Calculated properties

r2SCAN+rVV10 predicts that the reaction Si-H + NH3 → Si-NH2 + H2 of one molecule with one Si-H bond in a-SiCN:H with 39 at.% H (modeled as Si36N22C28H54) (at one 1.49 Å bond picked for a low product, with the attacked Si bonded to 1 H, 2 N and 1 C, and the leaving H to 1 Si, at the transition state) (remark: the glass is a bond-switching model; other bonds change too) has a net Bader charge of the silicon atom under attack of 3.00 e, a net Bader charge on the departing H of -0.60 e, a q_Bader(N of the molecule) of -1.48 e and a QTAIM charge of the transferred H atom of 0.43 e.
r2SCAN+rVV10 gives the reaction Si-CH3 + HCl → Si-Cl + CH4 of one molecule with one Si-CH3 bond in porous organosilicate glass (SiCOH) with a CH3:Si ratio of 2:3 (Si27C18O45H54 model) (before reaction, with the molecule sitting by one 1.83 Å bond taken as typical, where the attacked silicon bonds to 3 O and 1 C and the departing carbon to 3 H and 1 Si, making angles of 110°, 110° and 112° with the bond) (remark: the glass is a bond-switching model) a net Bader charge of the silicon atom under attack of 3.15 e, a net Bader charge on the departing C of -0.80 e, a q_Bader(Cl of the molecule) of -0.39 e and a QTAIM charge of the transferred H atom of 0.37 e.
r2SCAN+rVV10 gives the reaction Si-N + H2O → Si-OH + H-N of one molecule with one Si-N bond in amorphous SiOCN (hydrogen content 11 at.%, cell composition Si40O40N18C10H14) (at one 1.73 Å bond picked as typical, with the attacked Si bonded to 2 O, 1 N and 1 C, and the leaving N to 3 Si at angles of 116° and 118° to the bond, with the molecule beside it, before it reacts) (remark: the glass is a bond-switching model) a net Bader charge of the silicon atom under attack of 3.09 e, a net Bader charge on the departing N of -2.32 e, a q_Bader(O of the molecule) of -1.25 e and a QTAIM charge of the transferred H atom of 0.63 e.
r2SCAN+rVV10 predicts that the reaction Si-F + HCl → Si-Cl + HF of one molecule with one Si-F bond in fluorosilicate glass (SiOF) with 7% F (modelled as Si36F8O68) (at one 1.58 Å bond picked for a low transition state, with the attacked Si bonded to F at 1.58, O at 1.61, O at 1.61 and O at 1.61 Å, and the leaving F to 1 Si, with the molecule beside it, before it reacts) (remark: the glass is a bond-switching model) has a net Bader charge of the silicon atom under attack of 3.28 e, a net Bader charge on the departing F of -0.84 e, a q_Bader(Cl of the molecule) of -0.32 e and a QTAIM charge of the transferred H atom of 0.34 e.